Calculated properties

| crystal | space group | system | method | remark | result |
|---|---|---|---|---|---|
| Ru | #194 | ordered alloy with Li on 1 of 16 Ru sites, neutral Ru15Li cell of symmetry P-6m2, in tension along [0001], other stresses relaxed | PBEsol | - | tensile Cauchy stress σ at a strain of 15% 33.8 GPa; tensile Cauchy stress σ at a strain of 17.5% 33.4 GPa; tensile Cauchy stress σ at a strain of 20% 32.2 GPa |
| TiN | #225 | ordered alloy with Fe on 1 of 8 Ti sites, neutral Ti7FeN8 cell of symmetry Fm-3m, in tension along [100], other stresses relaxed | PBEsol | - | tensile Cauchy stress σ at a strain of 13.1% 31.9 GPa; tensile Cauchy stress σ at a strain of 13.4% 31.8 GPa; tensile Cauchy stress σ at a strain of 13.8% 29.6 GPa |
| Mo | #229 | ordered alloy with Os on 1 of 16 Mo sites, neutral Mo15Os cell of symmetry Pm-3m, in tension along [100], other stresses relaxed | PBEsol | - | tensile Cauchy stress σ at a strain of 1% 3.70 GPa; tensile Cauchy stress σ at a strain of 2.5% 8.96 GPa; tensile Cauchy stress σ at a strain of 5% 16.6 GPa; tensile Cauchy stress σ at a strain of 7.5% 22.1 GPa; tensile Cauchy stress σ at a strain of 10% 25.6 GPa; tensile Cauchy stress σ at a strain of 11.2% 26.3 GPa |
| ZrN | Fm-3m | in tension along [110], other stresses relaxed | r²SCAN | past the first instability in r2SCAN | tensile Cauchy stress σ at a strain of 22.5% 43.6 GPa; tensile Cauchy stress σ at a strain of 25% 44.1 GPa; tensile Cauchy stress σ at a strain of 27.5% 44.8 GPa; tensile Cauchy stress σ at a strain of 30% 45.1 GPa; tensile Cauchy stress σ at a strain of 32.5% 45.5 GPa; tensile Cauchy stress σ at a strain of 35% 45.7 GPa |
| Ga<sub>2</sub>O<sub>3</sub> | #167 | corundum-type structure, in tension along [0001], other stresses relaxed | PBEsol | past the first instability in r2SCAN | tensile Cauchy stress σ at a strain of 21.9% 46.0 GPa; tensile Cauchy stress σ at a strain of 22.5% 44.4 GPa |
| GaSb | #216 | under a constant hydrostatic pressure of 4 GPa, in tension along [111], other stresses relaxed, stress and strain counted from the hydrostatic state | PBEsol | - | tensile Cauchy stress σ at a strain of 15% 12.5 GPa; tensile Cauchy stress σ at a strain of 17.5% 13.3 GPa; tensile Cauchy stress σ at a strain of 20% 13.6 GPa; tensile Cauchy stress σ at a strain of 22.5% 13.5 GPa; tensile Cauchy stress σ at a strain of 25% 12.6 GPa |
| Co | #194 | under a constant hydrostatic pressure of 8 GPa, in tension along [0001], other stresses relaxed, stress and strain counted from the hydrostatic state | r²SCAN | - | tensile Cauchy stress σ at a strain of 1% 3.90 GPa; tensile Cauchy stress σ at a strain of 2.5% 9.23 GPa; tensile Cauchy stress σ at a strain of 5% 17.3 GPa; tensile Cauchy stress σ at a strain of 7.5% 24.0 GPa; tensile Cauchy stress σ at a strain of 10% 29.3 GPa |
| BaSnO<sub>3</sub> | #221 | cubic perovskite structure, in tension along [100], other stresses relaxed | r²SCAN | - | tensile Cauchy stress σ at a strain of 1% 2.37 GPa; tensile Cauchy stress σ at a strain of 2.5% 5.53 GPa; tensile Cauchy stress σ at a strain of 5% 9.84 GPa |
| Rh<sub>2</sub>Si | #62 | Co2Si-type structure, axes b < a < c, in tension along [001], other stresses relaxed | PBEsol | - | tensile Cauchy stress σ at a strain of 1% 1.96 GPa; tensile Cauchy stress σ at a strain of 2.5% 4.64 GPa; tensile Cauchy stress σ at a strain of 5% 8.35 GPa; tensile Cauchy stress σ at a strain of 7.5% 10.8 GPa; tensile Cauchy stress σ at a strain of 10% 11.9 GPa; tensile Cauchy stress σ at a strain of 12.5% 12.3 GPa |
| ScN | #225 | in tension along [111], other stresses relaxed | PBEsol | - | tensile Cauchy stress σ at a strain of 1% 4.05 GPa; tensile Cauchy stress σ at a strain of 2.5% 10.1 GPa; tensile Cauchy stress σ at a strain of 5% 20.0 GPa; tensile Cauchy stress σ at a strain of 7.5% 29.7 GPa |
| Mo<sub>2</sub>C | #60 | ζ-Fe2N-type structure, axes a < c < b, in tension along [100], other stresses relaxed | PBEsol | - | tensile Cauchy stress σ at a strain of 1% 3.23 GPa; tensile Cauchy stress σ at a strain of 2.5% 7.54 GPa; tensile Cauchy stress σ at a strain of 5% 13.7 GPa; tensile Cauchy stress σ at a strain of 7.5% 18.6 GPa; tensile Cauchy stress σ at a strain of 10% 22.4 GPa; tensile Cauchy stress σ at a strain of 12.5% 25.5 GPa |
| TiAl | P4/mmm | L10 structure, in uniaxial strain normal to (001), lateral lattice held | r²SCAN | run without spin, though a magnetic state lies lower at the highest stress; past the first instability in r2SCAN | tensile Cauchy stress σ at a strain of 6% 9.99 GPa; tensile Cauchy stress σ at a strain of 9% 14.0 GPa; tensile Cauchy stress σ at a strain of 12% 17.4 GPa; tensile Cauchy stress σ at a strain of 15% 20.1 GPa; tensile Cauchy stress σ at a strain of 18% 22.5 GPa; tensile Cauchy stress σ at a strain of 21% 24.6 GPa |
| W | #223 | A15 structure, in tension along [100], other stresses relaxed | r²SCAN | - | tensile Cauchy stress σ at a strain of 1% 5.55 GPa; tensile Cauchy stress σ at a strain of 2.5% 13.2 GPa; tensile Cauchy stress σ at a strain of 5% 23.9 GPa; tensile Cauchy stress σ at a strain of 7.5% 32.2 GPa; tensile Cauchy stress σ at a strain of 10% 37.7 GPa; tensile Cauchy stress σ at a strain of 12.5% 40.6 GPa |